At the HSE06 on r²SCAN geometries level, an In atom (bonded to 6 O; 3.04 Å from the defect) at interstitial H (charge -1; as a hydroxyl; nearest metals Ga at 2.3 Å, Ga at 2.6 Å, In at 2.9 Å, Ga at 2.9 Å and Zn at 3.0 Å) in melt-quenched amorphous InGaZnO4 (quench rate 270 K/ps) (remark: such values missed their lab check, which had only other elements; a learned potential made the glass; metals trap two of the electrons, and in HSE06 such forms are almost never as stable as charge +1; includes a lasting rearrangement of the glass) shows a ¹¹⁵In nuclear quadrupole coupling constant (C_Q) of 176 MHz.